Simulation summary

| compound | space group | case | theory | unit-cell parameter a [Å] | unit cell dimension b [Å] | length of lattice vector c [Å] | mean dopant–neighbour distance over the 9 closest atoms [Å] | atomic volume change ΔΩ/Ω$_{0}$ [%] |
|---|---|---|---|---|---|---|---|---|
| MgCuAl2 | Cmcm | Au substituting for Cu, 25% Au | r2SCAN meta-GGA | 4.013 | 9.263 | 7.147 | 2.669 | 2.651 |